1. Gd4Si3S12 (No. 14), U: 5, valence: 3: r²SCAN+U, with Gd³⁺ and U = 5 eV position of the highest occupied 4f level (r2SCAN+U) -7.2 eV, position of the lowest unoccupied 4f level (r2SCAN+U) 4.5 eV
2. Gd7BiNb8O32 (No. 5), U: 5, valence: 3: r²SCAN+U, with Gd³⁺ and U = 5 eV position of the highest occupied 4f level (r2SCAN+U) -5.2 eV, position of the lowest unoccupied 4f level (r2SCAN+U) 6.8 eV
3. Er2NpO6 (No. 136), U: 5, valence: 3: r²SCAN+U, with Er³⁺ and U = 5 eV (remark: with that U on Er alone) position of the highest occupied 4f level (r2SCAN+U) -2.8 eV, position of the lowest unoccupied 4f level (r2SCAN+U) 5.6 eV